Calculated properties

At the DFT-r2SCAN level, tetragonal Sc3Ag2 (I4/mmm, No. 139) shows an elastic stiffness c33 of 76.72 GPa, an elastic stiffness c44 of 46.86 GPa, a polycrystalline Poisson's ratio ν (Hill average) of 0.388, a longitudinal acoustic velocity (polycrystalline average) of 4.183 km s⁻¹, a transverse elastic wave velocity in the polycrystal of 1.791 km s⁻¹ and a ΘD (elastic) of 218.0 K.

At the PBEsol0 level, rhombohedral Lu6MoO12 (R-3, No. 148) (at the lattice parameters of Sc6MoO12) shows an elastic stiffness c33 of 441.3 GPa, an elastic stiffness c44 of 97.25 GPa, a polycrystalline Poisson's ratio ν (Hill average) of 0.349, a longitudinal acoustic velocity (polycrystalline average) of 6.240 km s⁻¹, a transverse elastic wave velocity in the polycrystal of 3.002 km s⁻¹ and a ΘD (elastic) of 452.1 K.